Computed values

With r2SCAN, we obtain for TiFe2Ir (P4/mmm) an average interband ε₂ between 800 and 2500 nm of 41.
With r2SCAN, we obtain for orthorhombic CaNiSn (Pnma) an average interband ε₂ between 800 and 2500 nm of 29.
Calculations on hexagonal U2ReSi3 (P63/mmc) with r2SCAN yield an average interband ε₂ between 800 and 2500 nm of 41.
Calculations on tetragonal TiCoPt2 (P4/mmm) with r2SCAN yield an average interband ε₂ between 800 and 2500 nm of 34.
With r2SCAN, we obtain for orthorhombic La2ScNiIr2Sn3 (Amm2) an average interband ε₂ between 800 and 2500 nm of 30.
With r2SCAN, we obtain for hexagonal HfRu6P4 (P-6m2) an average interband ε₂ between 800 and 2500 nm of 28.
Calculations on rhombohedral Sr2Au3 (R-3m) with r2SCAN yield an average interband ε₂ between 800 and 2500 nm of 25.
Calculations on orthorhombic TaVGe (Pnma) with r2SCAN yield an average interband ε₂ between 800 and 2500 nm of 42.